Relaxed structures from a DFT study of Ca on Ga's site at the threading screw (c-type) dislocation in GaN (P63mc)

They can include metastable forms and reference structures, such as a clean host or a free molecule. Learned potentials proposed many of the starting structures, and made any amorphous part.

The defect in the dipole's cell (CaGa335N336, charge -1), relaxed in r2SCAN:
672
Lattice="17.5781 -19.2567 2.5678 20.6375 19.2567 -2.5087 0 0 10.3674" pbc="T T T"
N 15.384 13.295 -1.388
N 16.968 10.533 -1.336
N 23.314 10.565 -1.307
N 24.896 13.331 -1.295
N 20.139 10.554 -1.243
N 18.549 13.311 -1.19
N 21.723 13.324 -1.163
N 20.12 16.082 -0.95
N 23.294 16.094 -0.993
Ga 13.75 8.698 -0.911
Ga 26.521 8.732 -0.897
Ga 15.346 11.451 -0.795
Ga 15.344 5.949 -0.654
Ga 24.924 5.988 -0.686
Ga 16.942 8.702 -0.68
Ga 23.33 8.728 -0.671
Ga 24.925 11.478 -0.737
Ga 20.135 8.719 -0.597
Ga 18.536 11.46 -0.618
Ga 21.731 11.47 -0.599
Ga 16.935 14.206 -0.574
Ga 18.542 5.963 -0.506
Ga 21.731 5.983 -0.513
Ga 20.127 14.212 -0.462
Ga 23.321 14.222 -0.512
N 4.249 3.239 -0.251
Ga 16.953 3.213 -0.322
Ga 20.144 3.222 -0.273
Ga 23.32 3.255 -0.341
Ga 18.519 16.955 -0.245
Ga 21.704 16.964 -0.228
Ga 12.195 0.463 0.024
Ga 15.381 0.467 -0.003
Ga 18.562 0.469 0.011
Ga 21.731 0.474 0.028
Ga 24.838 0.531 -0.005
N 32.823 3.218 -0.018
N 7.494 3.229 0.061
N 9.262 0.388 0.236
Ga 2.632 2.288 0.23
Ga 17.007 -2.284 0.328
Ga 23.382 -2.261 0.411
Ga 5.827 2.286 0.354
Ga 34.46 2.261 0.37
N 31.257 6.01 0.45
N 28.265 -3.18 0.499
Ga 13.824 -2.282 0.484
N 9.051 5.948 0.508
Ga 31.249 2.25 0.619
N 29.655 3.334 0.575
Ga 26.563 -2.268 0.704
N 10.619 8.701 0.705
N 29.659 8.744 0.723
Ga 24.978 -5.017 0.819
N 8.947 -3.143 0.774
N 10.737 3.214 0.813
Ga 32.872 5.02 0.829
N 7.43 -5.921 0.915
Ga 12.244 -5.021 0.907
Ga 10.634 -2.242 0.938
Ga 9.049 2.385 0.876
Ga 7.393 5.031 0.877
N 28.068 5.989 0.913
N 12.22 5.943 0.978
N 13.793 8.694 1.045
Ga 10.651 -7.766 1.135
Ga 26.568 -7.78 1.097
N 31.393 -3.175 1.147
N 26.484 8.743 1.058
Ga 28.154 -4.997 1.217
Ga 8.985 7.779 1.157
N 15.391 11.441 1.158
N 24.898 11.502 1.219
N 5.814 -3.163 1.313
N 26.524 3.184 1.323
Ga 29.741 5.087 1.29
N 15.37 5.92 1.303
N 24.905 5.965 1.27
N 16.963 8.688 1.274
N 23.314 8.727 1.284
N 18.552 11.468 1.336
Ga 9.063 -4.982 1.359
N 28.616 0.631 1.444
N 13.796 3.137 1.443
Ga 10.582 5.024 1.396
N 18.547 5.937 1.449
N 21.718 5.968 1.441
N 20.133 8.715 1.356
N 21.725 11.483 1.355
N 16.976 14.227 1.38
N 23.308 14.255 1.443
Ga 7.477 -7.768 1.491
Ga 29.74 -7.79 1.456
N 34.53 -3.177 1.513
Ga 29.743 -2.191 1.519
Ga 12.163 7.787 1.543
Ga 28.113 7.816 1.532
N 20.138 14.238 1.492
N 16.966 3.167 1.635
N 23.299 3.238 1.612
Ga 31.326 -5.038 1.687
N 7.161 -0.371 1.662
N 20.142 3.186 1.681
Ga 13.756 10.534 1.653
Ga 26.522 10.571 1.71
N 18.547 16.994 1.709
N 21.713 17.003 1.727
Ga 5.876 -5.03 1.781
N 1.029 -0.41 1.85
N 4.166 -0.39 1.804
Ga 28.243 2.421 1.757
Ga 26.533 5.057 1.802
Ga 15.346 7.782 1.844
Ga 24.933 7.814 1.841
Ga 15.365 13.261 1.841
Ga 7.396 -2.252 1.887
N 32.932 -0.387 1.853
N 36.085 -0.414 1.914
N 24.768 0.521 1.885
Ga 13.75 5.028 1.873
Ga 16.949 10.529 1.894
Ga 23.334 10.562 1.923
Ga 24.928 13.32 1.933
N 29.613 -0.245 2.022
N 12.245 0.291 1.98
N 15.402 0.395 1.952
N 18.564 0.419 1.966
N 21.715 0.427 1.979
Ga 18.543 7.792 1.999
Ga 21.734 7.815 2
Ga 20.137 10.551 1.988
Ga 18.539 13.29 2.04
Ga 32.912 -2.298 2.143
Ga 12.228 2.22 2.059
Ga 16.949 5.042 2.101
Ga 23.327 5.087 2.085
Ga 21.732 13.303 2.067
N 18.613 -16.023 2.247
Ga 4.249 -2.279 2.186
N 2.62 2.351 2.186
Ga 20.144 5.054 2.163
Ga 23.32 16.058 2.234
N 15.403 -16.028 2.295
N 17.011 -2.338 2.283
N 20.199 -2.331 2.271
Ga 8.803 0.343 2.31
Ga 15.378 2.288 2.322
Ga 24.893 2.34 2.269
N 34.448 2.341 2.331
N 5.804 2.379 2.303
Ga 20.125 16.043 2.278
N 13.833 -2.36 2.436
N 23.407 -2.32 2.367
Ga 18.56 2.299 2.4
Ga 21.746 2.308 2.392
N 17.003 -13.29 2.497
N 20.212 -13.287 2.511
N 18.609 -5.075 2.491
N 21.805 -5.068 2.548
N 13.796 -13.288 2.641
N 18.608 -10.551 2.607
N 17.009 -7.814 2.632
N 20.21 -7.811 2.624
N 15.417 -5.079 2.586
N 26.661 -2.437 2.646
Ga 2.603 0.462 2.587
Ga 5.717 0.474 2.584
N 31.232 2.4 2.599
N 23.425 -13.292 2.696
N 15.405 -10.551 2.679
N 21.813 -10.552 2.69
Ga 16.994 -0.454 2.705
Ga 20.158 -0.448 2.709
Ga 23.349 -0.411 2.729
Ca 26.807 -0.146 2.687
Ga 34.501 0.439 2.68
Ga 31.41 0.519 2.654
Ga 37.662 0.452 2.662
Ga 17.016 -16.975 2.795
N 13.815 -7.81 2.791
N 23.407 -7.812 2.768
N 24.993 -5.071 2.768
Ga 13.84 -0.459 2.756
N 8.962 2.268 2.831
N 7.421 5.059 2.831
N 32.844 5.075 2.786
N 25.015 -10.555 2.926
N 12.21 -10.521 2.898
N 12.232 -5.088 2.859
N 10.678 -2.42 2.898
Ga 18.614 -3.204 2.985
Ga 21.807 -3.188 3.026
Ga 4.201 3.212 2.976
Ga 15.417 -14.229 3.115
Ga 18.606 -14.223 3.057
Ga 21.792 -14.221 3.149
N 10.611 -7.765 3.092
N 26.602 -7.805 3.052
Ga 15.442 -3.21 3.07
Ga 10.715 -0.534 3.109
N 9.031 7.764 3.116
Ga 17.015 -11.473 3.234
Ga 20.2 -11.468 3.242
Ga 17.026 -5.962 3.207
Ga 20.207 -5.953 3.191
N 28.216 -5.083 3.172
Ga 25.022 -3.164 3.224
Ga 32.86 3.19 3.198
Ga 15.43 -8.72 3.34
Ga 18.612 -8.714 3.26
Ga 21.794 -8.712 3.332
Ga 23.385 -5.95 3.33
N 9.009 -4.988 3.321
Ga 7.377 3.179 3.274
N 29.628 5.016 3.257
Ga 13.828 -11.47 3.378
Ga 23.383 -11.469 3.409
N 29.79 -7.808 3.412
N 7.433 -7.748 3.449
Ga 13.854 -5.971 3.383
Ga 12.301 -3.239 3.365
N 10.627 4.97 3.358
Ga 24.974 -8.712 3.55
N 29.914 -2.461 3.466
N 12.205 7.75 3.501
N 28.067 7.796 3.489
Ga 12.243 -8.696 3.564
Ga 26.556 -5.948 3.621
N 31.414 -5.085 3.636
N 13.794 10.523 3.609
Ga 10.662 -11.443 3.668
Ga 10.655 -5.93 3.723
N 5.844 -4.977 3.739
Ga 28.156 -3.224 3.707
Ga 8.979 5.925 3.733
Ga 31.284 5.936 3.683
N 26.488 10.566 3.665
N 7.428 -2.17 3.846
N 27.926 2.165 3.752
N 13.796 4.985 3.831
N 26.463 5.023 3.759
N 15.378 7.762 3.799
N 24.898 7.799 3.796
N 16.969 10.533 3.847
N 15.385 13.296 3.793
Ga 9.064 -8.688 3.893
Ga 28.15 -8.713 3.879
Ga 29.588 3.168 3.863
Ga 10.573 8.699 3.932
N 20.14 10.553 3.941
N 23.314 10.562 3.877
N 24.896 13.33 3.889
Ga 29.747 -5.972 4.044
Ga 9.079 -3.163 3.979
N 12.241 2.177 4.004
Ga 10.566 3.139 4.006
N 23.306 5.037 4.039
N 18.554 7.779 3.952
N 21.726 7.796 3.954
Ga 29.7 8.718 3.95
N 18.547 13.313 3.995
N 21.723 13.324 4.021
Ga 7.477 -5.927 4.142
N 32.985 -2.263 4.092
N 4.254 -2.232 4.141
Ga 29.714 -0.669 4.089
N 16.967 5.011 4.056
N 20.14 5.027 4.117
Ga 28.101 5.963 4.138
N 24.876 2.25 4.241
Ga 12.155 5.932 4.205
N 20.117 16.084 4.234
N 23.292 16.093 4.191
N 15.381 2.247 4.276
N 21.725 2.272 4.349
Ga 13.751 8.697 4.273
Ga 26.521 8.725 4.288
Ga 31.375 -3.291 4.379
N 18.556 2.264 4.355
Ga 15.347 11.451 4.387
Ga 24.925 11.475 4.447
Ga 5.895 -3.175 4.538
N 2.645 0.501 4.54
N 5.848 0.535 4.516
Ga 26.513 3.208 4.547
Ga 15.345 5.949 4.53
Ga 24.928 5.974 4.5
Ga 16.943 8.702 4.504
Ga 23.332 8.723 4.513
N 31.306 0.418 4.624
N 34.495 0.482 4.635
N 37.674 0.492 4.616
Ga 20.136 8.717 4.587
Ga 18.536 11.46 4.566
Ga 21.732 11.469 4.585
Ga 16.932 14.21 4.61
Ga 34.516 -3.226 4.741
N 13.772 -0.508 4.713
N 16.97 -0.492 4.66
N 20.146 -0.488 4.664
N 23.302 -0.493 4.697
Ga 13.743 3.2 4.666
Ga 18.543 5.962 4.678
Ga 21.735 5.974 4.673
Ga 20.126 14.213 4.722
Ga 23.321 14.221 4.672
N 17.008 -16.917 4.752
Ga 23.333 3.225 4.839
N 18.594 -3.231 4.94
N 26.394 -0.586 4.944
Ga 7.506 -0.402 4.902
N 4.248 3.239 4.933
Ga 16.954 3.212 4.861
Ga 20.147 3.221 4.908
Ga 18.514 16.957 4.939
N 18.603 -14.176 5.011
N 15.389 -3.233 5.026
N 21.796 -3.233 4.984
Ga 4.257 -0.449 5.038
Ga 21.702 16.964 4.956
N 15.404 -14.18 5.071
N 21.8 -14.168 5.102
N 20.207 -5.97 5.146
Ga 1.055 -0.461 5.079
Ga 32.884 -0.501 5.075
Ga 36.083 -0.475 5.142
N 10.463 -0.405 5.089
Ga 27.988 0.369 5.09
N 17.004 -11.444 5.188
N 20.206 -11.442 5.196
N 18.607 -8.707 5.213
N 17.002 -5.969 5.161
N 25.005 -3.255 5.19
Ga 12.195 0.463 5.208
Ga 15.381 0.467 5.181
Ga 18.564 0.469 5.195
Ga 21.734 0.475 5.201
Ga 24.886 0.454 5.223
N 7.494 3.229 5.245
N 32.807 3.211 5.163
N 13.802 -11.444 5.333
N 15.403 -8.706 5.294
N 21.81 -8.712 5.286
N 13.794 -5.962 5.34
N 23.409 -5.981 5.287
N 12.165 -3.205 5.328
N 23.409 -11.452 5.363
N 9.262 0.388 5.42
Ga 2.631 2.288 5.413
Ga 15.414 -16.061 5.521
Ga 18.6 -16.051 5.475
N 12.198 -8.7 5.521
N 25.014 -8.723 5.507
Ga 17.006 -2.285 5.512
Ga 20.194 -2.283 5.498
Ga 5.827 2.286 5.538
N 10.606 -11.464 5.625
N 26.619 -5.968 5.584
Ga 23.384 -2.28 5.578
Ga 34.453 2.261 5.551
N 31.232 5.97 5.637
Ga 17.009 -13.304 5.726
Ga 20.192 -13.298 5.74
N 10.59 -5.933 5.683
Ga 18.609 -5.037 5.721
N 28.252 -3.189 5.689
Ga 13.824 -2.283 5.668
N 9.051 5.947 5.692
Ga 18.605 -10.546 5.837
N 9.019 -8.697 5.85
N 28.199 -8.732 5.837
Ga 15.425 -5.038 5.817
Ga 21.795 -5.033 5.777
Ga 31.249 2.23 5.802
N 29.573 3.207 5.8
Ga 13.826 -13.306 5.867
Ga 23.376 -13.303 5.922
Ga 15.421 -10.549 5.909
Ga 21.791 -10.547 5.919
Ga 17.017 -7.793 5.862
Ga 20.202 -7.79 5.854
Ga 26.547 -2.275 5.875
N 10.619 8.699 5.888
N 29.655 8.734 5.906
Ga 13.832 -7.791 6.023
Ga 23.386 -7.794 5.998
N 29.799 -5.964 6.001
Ga 24.972 -5.034 5.989
N 8.947 -3.144 5.958
N 10.737 3.213 5.997
Ga 32.867 5.012 6.014
Ga 12.236 -10.547 6.128
N 7.429 -5.923 6.099
Ga 12.242 -5.022 6.091
Ga 10.633 -2.243 6.122
Ga 9.049 2.385 6.06
Ga 7.393 5.031 6.061
N 28.059 5.969 6.091
Ga 24.978 -10.555 6.153
N 12.221 5.942 6.162
N 13.793 8.693 6.229
N 26.485 8.734 6.243
Ga 10.649 -7.77 6.319
Ga 26.568 -7.786 6.278
N 31.393 -3.175 6.315
Ga 8.985 7.778 6.341
N 15.395 11.433 6.34
Ga 28.154 -5.009 6.385
N 24.899 11.498 6.402
Ga 9.062 -4.984 6.543
N 5.813 -3.163 6.497
N 26.498 3.165 6.513
Ga 29.71 5.026 6.46
N 15.371 5.919 6.487
N 24.904 5.954 6.455
N 16.965 8.684 6.458
N 20.138 8.708 6.54
N 23.315 8.722 6.467
N 18.554 11.464 6.519
N 21.727 11.48 6.538
Ga 29.741 -7.793 6.64
N 13.798 3.136 6.627
Ga 10.582 5.024 6.58
N 18.551 5.932 6.633
N 21.727 5.951 6.626
N 16.979 14.224 6.564
N 23.309 14.253 6.626
Ga 7.477 -7.771 6.675
N 34.521 -3.17 6.699
Ga 29.736 -2.239 6.711
Ga 12.163 7.786 6.727
Ga 28.113 7.8 6.714
N 20.14 14.236 6.675
N 7.161 -0.371 6.846
N 16.969 3.165 6.819
N 23.325 3.185 6.796
Ga 13.756 10.534 6.836
Ga 31.33 -5.038 6.867
N 20.15 3.178 6.866
Ga 26.522 10.565 6.893
N 18.551 16.994 6.892
N 21.715 17.002 6.91
Ga 5.875 -5.031 6.965
N 1.024 -0.409 7.034
N 4.164 -0.391 6.988
N 32.879 -0.37 7.048
N 28.304 0.348 6.996
Ga 28.137 2.295 7.015
Ga 26.531 5.045 6.982
Ga 15.347 7.781 7.027
Ga 24.932 7.806 7.024
Ga 15.373 13.248 7.027
Ga 7.396 -2.253 7.071
N 36.07 -0.411 7.099
N 15.408 0.395 7.137
Ga 13.751 5.027 7.057
Ga 16.952 10.523 7.078
Ga 23.334 10.558 7.107
Ga 24.929 13.318 7.116
N 29.604 -0.3 7.238
N 12.247 0.29 7.164
N 18.579 0.417 7.15
N 21.758 0.423 7.157
N 24.952 0.416 7.208
Ga 12.229 2.219 7.243
Ga 18.546 7.789 7.183
Ga 21.738 7.805 7.183
Ga 20.14 10.547 7.171
Ga 18.543 13.287 7.223
Ga 32.898 -2.291 7.328
Ga 16.95 5.04 7.285
Ga 20.146 5.048 7.348
Ga 23.336 5.058 7.262
Ga 21.734 13.301 7.25
N 18.61 -16.024 7.431
Ga 4.248 -2.28 7.369
N 2.619 2.351 7.37
Ga 23.322 16.057 7.418
N 15.398 -16.029 7.479
N 17.013 -2.338 7.467
N 20.205 -2.331 7.454
N 23.411 -2.338 7.539
Ga 8.803 0.342 7.494
Ga 15.38 2.288 7.506
Ga 24.933 2.315 7.471
N 34.446 2.347 7.511
N 5.804 2.379 7.487
Ga 20.128 16.041 7.461
N 13.834 -2.361 7.62
Ga 18.564 2.298 7.585
Ga 21.752 2.303 7.583
N 17 -13.291 7.681
N 20.211 -13.287 7.695
N 18.61 -5.074 7.675
N 21.808 -5.07 7.732
N 13.789 -13.293 7.824
N 18.607 -10.551 7.791
N 17.009 -7.815 7.815
N 20.21 -7.811 7.808
N 15.417 -5.08 7.77
Ga 2.6 0.462 7.77
Ga 5.716 0.474 7.768
Ga 37.655 0.453 7.845
N 31.237 2.433 7.794
N 23.424 -13.292 7.879
N 15.402 -10.554 7.863
N 21.813 -10.551 7.874
N 25.007 -5.065 7.948
N 26.65 -2.364 7.855
Ga 13.843 -0.459 7.94
Ga 17.002 -0.454 7.888
Ga 20.177 -0.448 7.893
Ga 23.35 -0.445 7.926
Ga 34.482 0.444 7.86
Ga 31.368 0.551 7.881
Ga 17.013 -16.975 7.979
N 13.812 -7.814 7.976
N 23.411 -7.809 7.953
N 12.231 -5.09 8.043
Ga 26.557 -0.454 8.008
N 8.962 2.268 8.015
N 7.421 5.059 8.014
N 32.851 5.086 7.97
N 25.015 -10.556 8.109
N 12.201 -10.535 8.083
N 10.678 -2.421 8.082
Ga 18.605 -14.223 8.24
N 26.601 -7.808 8.235
Ga 18.616 -3.203 8.169
Ga 21.804 -3.193 8.214
Ga 4.201 3.212 8.16
Ga 15.414 -14.23 8.299
Ga 21.792 -14.221 8.332
N 10.609 -7.769 8.276
N 28.2 -5.081 8.345
Ga 15.443 -3.21 8.254
Ga 10.716 -0.534 8.292
N 9.031 7.765 8.3
Ga 17.014 -11.473 8.418
Ga 20.2 -11.468 8.426
Ga 18.612 -8.714 8.444
Ga 17.027 -5.962 8.391
Ga 20.207 -5.954 8.376
Ga 24.994 -3.182 8.413
Ga 32.877 3.203 8.391
N 29.642 5.075 8.412
Ga 15.429 -8.722 8.523
Ga 21.795 -8.71 8.516
Ga 23.388 -5.948 8.514
N 9.009 -4.99 8.504
Ga 12.302 -3.24 8.548
Ga 7.376 3.179 8.457
N 10.626 4.97 8.542
Ga 13.825 -11.473 8.561
Ga 23.383 -11.469 8.593
N 7.433 -7.752 8.633
N 29.787 -7.807 8.596
Ga 13.853 -5.973 8.566
N 29.938 -2.551 8.641
Ga 12.239 -8.704 8.747
Ga 24.974 -8.714 8.735
N 12.204 7.751 8.685
N 28.07 7.809 8.671
Ga 10.65 -11.465 8.848
Ga 26.556 -5.958 8.812
N 31.425 -5.107 8.817
N 13.793 10.525 8.792
N 26.488 10.571 8.848
Ga 10.655 -5.933 8.907
N 5.844 -4.979 8.923
Ga 28.181 -3.248 8.919
N 26.467 5.053 8.938
Ga 8.979 5.926 8.916
Ga 31.296 5.965 8.86
N 7.429 -2.172 9.03
N 27.988 2.295 8.963
Ga 29.657 3.259 9.022
N 13.795 4.986 9.014
N 15.377 7.762 8.983
N 24.897 7.808 8.979
Ga 9.063 -8.695 9.076
Ga 28.149 -8.715 9.064
N 18.553 7.78 9.136
N 21.724 7.801 9.135
Ga 10.572 8.7 9.116
Ga 29.704 8.726 9.133
Ga 29.747 -5.971 9.225
Ga 9.079 -3.165 9.162
N 12.24 2.177 9.187
Ga 10.565 3.139 9.189
N 16.966 5.012 9.239
N 23.302 5.052 9.214
Ga 7.478 -5.93 9.326
N 32.989 -2.267 9.277
N 4.255 -2.233 9.325
Ga 29.751 -0.775 9.279
N 20.138 5.028 9.301
Ga 28.109 5.981 9.324
N 24.871 2.311 9.414
Ga 12.154 5.933 9.389
N 15.38 2.247 9.46
N 18.555 2.265 9.538
N 21.726 2.274 9.537
Ga 31.402 -3.326 9.582
Ga 5.896 -3.176 9.721
N 2.647 0.501 9.723
N 5.849 0.535 9.7
Ga 26.509 3.26 9.739
N 16.969 -0.492 9.842
N 20.144 -0.487 9.844
N 31.317 0.418 9.831
N 34.507 0.487 9.811
N 37.678 0.492 9.798
Ga 13.742 3.2 9.849
N 17.007 -16.917 9.936
Ga 34.523 -3.229 9.924
N 13.772 -0.508 9.896
N 23.286 -0.501 9.857
N 26.426 -0.439 9.997
Ga 28.088 0.547 9.999
N 18.595 -3.23 10.123
Ga 7.506 -0.403 10.085
N 18.604 -14.176 10.195
N 15.39 -3.232 10.21
N 21.802 -3.228 10.17
Ga 4.258 -0.45 10.221
N 15.406 -14.179 10.254
N 21.801 -14.168 10.286
N 17.004 -5.968 10.345
N 20.209 -5.968 10.33
Ga 1.058 -0.461 10.262
Ga 32.903 -0.499 10.257
Ga 36.089 -0.474 10.324
N 10.464 -0.405 10.272
N 17.006 -11.443 10.371
N 20.207 -11.44 10.379
N 18.609 -8.705 10.397
N 25.014 -3.222 10.368
N 23.41 -11.451 10.547
N 13.806 -11.439 10.516
N 15.405 -8.704 10.477
N 21.813 -8.708 10.47
N 13.796 -5.96 10.522
N 23.417 -5.968 10.469
N 12.166 -3.204 10.512
Ga 15.415 -16.06 10.705
Ga 18.6 -16.051 10.659
N 12.201 -8.693 10.703
N 25.016 -8.72 10.691
Ga 20.195 -2.28 10.682
N 10.613 -11.444 10.803
N 26.62 -5.958 10.772
Ga 17.011 -13.303 10.91
Ga 20.193 -13.297 10.924
N 10.591 -5.93 10.866
Ga 18.611 -5.036 10.905
Ga 18.607 -10.545 11.021
N 9.021 -8.691 11.032
N 28.198 -8.73 11.021
Ga 17.019 -7.791 11.046
Ga 20.204 -7.788 11.038
Ga 15.427 -5.037 11
Ga 21.798 -5.03 10.962
Ga 13.833 -13.3 11.051
Ga 23.376 -13.302 11.106
Ga 15.424 -10.546 11.093
Ga 21.792 -10.544 11.103
Ga 13.835 -7.787 11.206
Ga 23.389 -7.786 11.182
N 29.795 -5.959 11.182
Ga 24.979 -10.553 11.337
Ga 12.242 -10.536 11.31
